Computed values

* TaNb3P3N (space group Pm): DFT-PBEsol density of electronic states g(E) within roughly 0.4 eV on either side of the Fermi level 0.248 states/eV per atom, energy of mixing ΔE<sub>mix</sub> (reference states: TaNb<sub>3</sub>N<sub>4</sub> and TaNb<sub>3</sub>P<sub>4</sub>, both in space group Pmm2) 173 meV atom⁻¹